At the r²SCAN level, Ba5Mg4Ag4 (I4/m) shows an atomic volume of 32.7 Å³/atom. At the r2SCAN+rVV10 level, orthorhombic La3PS2 (No. 71) shows a C44 of 29.8 GPa, a C55 of 86.3 GPa and a C66 of 30.7 GPa. According to r2SCAN+rVV10, orthorhombic La4AuTe3 (No. 65) has a magnetization M of 0.08 μ_B/atom. According to r²SCAN, rhombohedral AgInSn2 (No. 160) has a L* of 88, a redness (a*) of 2, a b* of 1 and a CIELAB chroma C* of 2. At the r²SCAN level, orthorhombic Zr3Rh4Ge2Si2 (No. 71) shows an interband part of Im ε(ω) at a photon energy of 0.5 eV of 46, an interband part of Im ε(ω) at a photon energy of 0.75 eV of 24, an interband part of Im ε(ω) at a photon energy of 1 eV of 18, an interband part of Im ε(ω) at a photon energy of 1.25 eV of 25, an interband part of Im ε(ω) at a photon energy of 1.5 eV of 27 and an interband part of Im ε(ω) at a photon energy of 2 eV of 23. At the r2SCAN shifted to the HSE06 gap level, orthorhombic ScAm2TaO7 (No. 74) shows a RI at 589 nm (along a) of 2.29, a refractive index along the b axis at 589 nm of 2.19 and a refractive index n_c at 589 nm of 2.24. At the r2SCAN+rVV10 level, LiPa2Br11 (Ibam) shows a mean Bader charge on lithium atoms of 0.92 e, a mean Bader charge on protactinium atoms of 2.42 e and a mean Bader charge on bromine atoms of -0.52 e. At the r²SCAN level, cubic Pt6In2B (No. 225) shows a spectral reflectance R(λ) at 450 nm of 56 %, a spectral reflectance R(λ) at 550 nm of 61 %, a spectral reflectance R(λ) at 633 nm of 66 % and a spectral reflectance R(λ) at 650 nm of 67 %. At the r2SCAN + spin-orbit coupling level, monoclinic NH4C2HO4 (No. 14) shows an energy separation of the spin-split valence bands of 0.00 meV, a valence-band spin-splitting coefficient α of 0.00 eV Å, a spin splitting of the conduction band of 0.00 meV and a spin-splitting parameter α of the conduction band of 0.00 eV Å. According to r2SCAN+rVV10, orthorhombic TaSe2S (No. 63) has an electronic DOS at the Fermi energy of 0.37 per eV per atom. According to r²SCAN, MnRhAs (P-62m) has an As 4p PDOS per atom integrated over occupied states of 3.8 and a barycentre of the filled part of the As 4p band referenced to the Fermi energy of -4.98 eV. At the r2SCAN+rVV10 level, SnP2Se6 (R3) shows an incompressibility of 22 GPa. At the r2SCAN + spin-orbit coupling level, melilite-type Na2ZnV2O7 shows an energy separation of the spin-split valence bands of 0.00 meV and a spin splitting of the conduction band of 1 meV. According to r²SCAN, tetragonal LaPdIn6 (No. 123) has a formation energy per atom of -0.45 eV atom⁻¹. At the r²SCAN level, monoclinic Ba2ZnF7 (No. 15) shows a formation energy per atom of -3.23 eV atom⁻¹. According to r²SCAN, trigonal MgHfRh2Ga2 (No. 164) has an unscreened free-carrier plasma energy ħω_p of 5.86 eV, an unscreened plasma energy (minimum over polarisation directions) of 4.80 eV, a lowest bulk plasmon energy of 16.34 eV, a −ε′/ε″ (633 nm) of 0.23, a solar absorptivity of the opaque material of 36 % and a luminous transmittance of a 10 nm thick film of 28 %. At the r²SCAN level, tetragonal MgTa4Ir5 (No. 123) shows a spectral reflectance R(λ) at 450 nm of 54 %, a spectral reflectance R(λ) at 550 nm of 51 %, a spectral reflectance R(λ) at 633 nm of 47 % and a spectral reflectance R(λ) at 650 nm of 47 %. At the r2SCAN+rVV10 level, trigonal InTiS2 (No. 156) shows a L* of 76, a redness (a*) of -1, a b* of 7 and a CIELAB chroma C* of 7. According to r²SCAN, orthorhombic La5Ni6Al11 (No. 65) has an Al 3p PDOS per atom integrated over occupied states of 2.2 and a barycentre of the filled part of the Al 3p band referenced to the Fermi energy of -3.03 eV. At the r²SCAN level, tetragonal CaYSe2F (No. 129) shows a formation energy relative to the convex hull of 108 meV/atom, a cohesive energy E_c of 5.18 eV atom⁻¹ and a ρ of 4.46 g/cm^3. According to r²SCAN, tetragonal BaAu2Ge2 (No. 129) has a spectral width of the indefinite-permittivity range of 0.00 eV and an interband ε_2 averaged over 800–2500 nm of 28. According to r²SCAN, tetragonal MgTi2FeIr2Al2 (No. 115) has a magnetization M of 0.00 μ_B/atom. At the r2SCAN+U level, AlVO3 (P21/m) shows a formation energy relative to the convex hull of 94 meV/atom and a ρ of 3.87 g/cm^3. According to r²SCAN, orthorhombic V12CrSn3 (No. 47) has an atomic volume of 14.7 Å³/atom.